First-principles data

Hf3NbC2Si2 (P3m1), +1.5% uniaxial strain along [1-100] by r2SCAN -> average transverse strain -0.468 %
trigonal Pb5SnSe6 (No. 164), +1% uniaxial strain along [0001] by HSE06 -> average transverse strain -0.333 %
trigonal In3Ga4BSb8 (No. 156), +1.2% uniaxial strain along [11-20] by r2SCAN -> average transverse strain -0.309 %
tetragonal SnC9Si2 (No. 115), +3.6% uniaxial strain along [110] by r2SCAN -> average transverse strain -0.713 %